Q: What does r2SCAN meta-GGA give for CoIn₆ [P4/mmm]?
A: The lattice constant a is 4.467 Å and the c is 8.105 Å.

Task: estimate the DFT-LDA result for ordered In₀.₂₅Ga₀.₇₅Te₀.₂₅Se₀.₇₅ [Cm].
Answer: average electron effective mass 0.10 m_e

Q: What does DFT-LDA give for the (100) facet of V₂Pd [P4/nmm] (film thickness 4.4 Å)?
A: The work function Φ is 4.06 eV.

Q: What does DFT (PBEsol) give for a Si-on-Ga substitution (site 1 of 2) in Ga₂AlAs₃ [C222₁] (1 out of 8) (remark: doubtful: it relaxed to a cell whose proportions differ from the given one's by over 8%)?
A: The energy of substitution is 1.28 eV.

Task: estimate the vdW-DF2 result for a neutral La interstitial in La2NiAg [P21/m] (32-atom cell).
Answer: mean density of states in a window of roughly ±0.4 eV centred on EF 0.940 states/eV per atom

Task: estimate the r2SCAN meta-GGA result for the (10-10) facet of WRh₃ [P6₃/mmc] (film thickness 4.7 Å).
Answer: work function Φ 4.99 eV

Q: What does DFT (PBEsol) give for Ca₃MgF₈ [Immm]?
A: The V/N is 14.4 Å³ per atom.

Q: What does optB88-vdW give for Pt₃TeS₂Se₃ [P3m1] (remark: doubtful)?
A: The mean density of states in a window of roughly ±0.4 eV centred on EF is 0.245 states/eV per atom.

Task: estimate the PET-OMat-S+D3(BJ) (machine-learned potential) result for Ag₂CdSnTe₃Se [Cm].
Answer: formation enthalpy -0.17 eV/atom

Task: estimate the r²SCAN+SOC result for a Zr-on-Ce substitution in CeCoGe₃ [I4mm] (1 out of 5).
Answer: mean density of states in a window of roughly ±0.4 eV centred on EF 1.414 states/eV per atom

Q: What does vdW-DF-C09 give for the (100) facet of KMnTe₂ [I-4m2] (film thickness 8.5 Å)?
A: The net magnetic moment μ is 0.99 Bohr magnetons per atom.

Q: What does DFT (PBEsol) give for the (10-10) facet of Nb₂PtGa₃ [P6₃/mmc] (film thickness 8.9 Å)?
A: The mean density of states in a window of roughly ±0.2 eV centred on EF is 0.747 states/eV per atom.

Task: estimate the HSE06 hybrid DFT result for a neutral Au monovacancy in VAu [P4/nmm] (supercell of 32 atoms, under vanadium-rich conditions) (remark: doubtful: it includes the strain energy of another functional's geometry).
Answer: formation enthalpy 1.52 eV

Q: What does HISS give for an In-on-Ta substitution in A15 Ta₃Sn (1 out of 24)?
A: The mean density of states in a window of roughly ±0.4 eV centred on EF is 0.528 states/eV per atom.

Task: estimate the vdW-DF-C09 result for N substituting for O (site 2 of 3) in Ni3V2O8 [Cmce] (1 in 16) (remark: doubtful: it includes the strain energy of another functional's geometry).
Answer: energy of substitution 3.32 eV

Task: estimate the EAM (force field) result for Co₂Ni₂Cu [P-3m1].
Answer: V/N 11.2 Å³ per atom